Simulation summary

Calculations on SnIn5 (space group #155) with r2SCAN (remark: doubtful: it relaxed to a cell whose proportions differ from the given one's by over 8%; without LO-TO splitting) yield a highest optical phonon frequency at Γ of 98 1/cm.